First-principles data

According to HSE, tetragonal Sr3In2O6 [I4/mmm, no. 139] has a computed electronic band gap of 2.25 eV.

According to PET-OMat-S (machine-learned potential), In2Al5P5Sb2 [R3m] (+1.5% uniaxial strain along [11-20]) has an E_strain of 1.417 meV/atom and a longitudinal stress in uniaxial tension (+) or compression (−) of 1.229 GPa.

According to vdW-DF3-opt2, monoclinic CuAg2VS3Se [Cm, no. 8] has a harmonic mean of the directional hole effective masses of 0.806 mₑ.

According to GGA-PBEsol, monoclinic ordered CdSnP0.5Sb1.5 [C2, no. 5] (+1.2% biaxial strain in the (001) plane) has an average volume per atom of 32.1 Å^3/atom.

According to SOGGA, stannite copper cadmium germanium selenide (-2.4% uniaxial strain along [110]) has an average volume per atom of 22.2 Å^3/atom.

According to HSE, cubic Pd3In [Fm-3m, no. 225] has a D(E) averaged from about 0.2 eV below to about 0.2 eV above EF of 0.294 states/eV per atom and an avg. Fermi velocity vF of 8.937 10⁵ m/s.

According to HSE, Mn2PtAl3 [Pmmm] (spins up-down-up-down) has a computed electronic band gap of 0.00 eV.

At the r²SCAN level, trigonal Zr6Ge2N [P-31m, no. 162] (-1% biaxial strain in the (11-20) plane) shows a D(E) averaged from about 0.2 eV below to about 0.2 eV above EF of 0.677 states/eV per atom, an E_strain of 1.344 meV/atom and an avg. in-plane stress (+ = tension) of -1.384 GPa.

According to r²SCAN, a 2D sheet of TiReS4 has a D(E) averaged from about 0.2 eV below to about 0.2 eV above EF of 0.250 states/eV per atom.

At the HSE level, orthorhombic Ta4VW [Pmma, no. 51] (remark: doubtful: it includes the strain energy of another functional's geometry) shows a relative energy vs. Pmmm ordering of -3.469 meV/atom.

At the DD-PBE0 level, cubic Ca2ScNbO6 [Fm-3m, no. 225] shows a computed electronic band gap of 4.62 eV.

At the HSE level, tetragonal Mn3Ag2 [I4/mmm, no. 139] shows a D(E) averaged from about 0.2 eV below to about 0.2 eV above EF of 0.417 states/eV per atom, a spin polarization near the Fermi level of -36.99 % and a largest local spin magnetic moment μ_spin of 4.442 Bohr magnetons.

At the r²SCAN level, rhombohedral MgLa2SnO6 [R-3, no. 148] shows an average volume per atom of 12.9 Å^3/atom.

At the GGA-PBEsol level, AgAlSiO4 [I-4] shows an E_form of -2.28 eV per atom.

At the RPA@r²SCAN level, monoclinic CaTiP2O8 [C2/m, no. 12] shows an E_form of -2.86 eV per atom.

At the r²SCAN level, tetragonal LaMnAl6 [P4/mmm, no. 123] (spins ferromagnetic) shows a cell parameter a of 4.273 angstrom, a lattice constant c of 8.581 angstrom, a density ρ of 3.770 g/cm^3 and a mean NN distance of 2.649 angstrom.

At the GGA-PBEsol level, Pb5MgSe3Te3 [P3m1] (remark: doubtful: the gap is so narrow that the bands may be inverted) shows a CBM effective mass of 0.18 mₑ.

According to GGA-PBEsol, trigonal ZnHg2STe2 [P3m1, no. 156] has a G_VRH of 13.87 GPa, an isotropic Young's modulus in the Voigt–Reuss–Hill (VRH) scheme of 37.84 GPa, a stiffness matrix element C11 of 62.52 GPa, a stiffness matrix element C12 of 35.77 GPa, a stiffness matrix element C13 of 34.52 GPa and a stiffness matrix element C33 of 86.76 GPa.

According to HSE, monoclinic ordered In0.2Al0.4Ga0.4Sb [Cc, no. 9] has a density ρ of 5.041 g/cm^3, a mean NN distance of 2.677 angstrom, a cell parameter a of 7.630 angstrom, a cell parameter along the b axis of 22.03 angstrom, a lattice constant c of 7.629 angstrom and a ∠(a, c) of the conventional cell of 109.5 °.

According to GGA-PBEsol, orthorhombic Mn3Co4Ni5 [Pmm2, no. 25] has a density ρ of 9.177 g/cm^3, a mean NN distance of 2.437 angstrom, a cell parameter a of 3.467 angstrom, a cell parameter along the b axis of 3.482 angstrom, a lattice constant c of 10.40 angstrom and an average distance from the Mn site to its 12 nearest neighbors of 2.455 angstrom.

At the r²SCAN level, triclinic RbPH [P1, no. 1] shows a B0 of 12 GPa.

According to HSE, orthorhombic Au2CdSiS4 [Pmn21, no. 31] has a computed direct band gap of 2.706 eV.

At the BEEF-vdW level, hexagonal ordered Cd0.5Zn0.5S0.5Se0.5 [P63mc, no. 186] shows an average volume per atom of 25.3 Å^3/atom.

According to HSE, MgHg2Zn2Te5 [F222] has an average volume per atom of 32.4 Å^3/atom.

According to EAM (force field), orthorhombic Fe7Ni5 [Pmm2, no. 25] has a lowest zone-centre optic mode frequency (negative when imaginary) of 73.07 cm^-1.

At the revTPSS level, orthorhombic Ta5Ru [Cmmm, no. 65] shows a D(E) averaged from about 0.2 eV below to about 0.2 eV above EF of 0.767 states/eV per atom.

At the GGA-PBEsol level, hexagonal ZrPtSi [P-62m, no. 189] shows a stiffness matrix element C44 of 107.3 GPa, a Poisson's ratio (Hill) of 0.299, a longitudinal wave velocity of the polycrystalline aggregate of 5.441 km/s, a polycrystalline shear wave velocity of 2.913 km/s and a ΘD (elastic) of 383.3 K.

According to MACE-MPA-0 (machine-learned potential), Au2CuIn [P4/mmm] has a lowest zone-centre optic mode frequency (negative when imaginary) of 40.78 cm^-1.

According to SevenNet-0 (machine-learned potential), hexagonal Ti4CdC2As [P-6m2, no. 187] has a B0 of 122 GPa.

At the GGA-PBEsol level, wurtzite-stannite MgCu2SiSe4 (+1% uniaxial strain along [010], other dimensions held) shows a harmonic mean of the directional hole effective masses of 0.374 mₑ, an E_strain of 0.590 meV/atom and a longitudinal stress in uniaxial tension (+) or compression (−) of 0.954 GPa.

At the HSE06+D3(BJ) level, monoclinic C2H6N4Se2 [P21/c, no. 14] (+0.5% biaxial strain in the (001) plane) shows a CBM effective mass of 2.90 mₑ.

According to PET-OMat-S (machine-learned potential), tetragonal Zr4Mo3 [I4/mmm, no. 139] (remark: without LO-TO splitting) has a highest phonon wavenumber at q = 0 (without LO–TO splitting) of 242 cm^-1.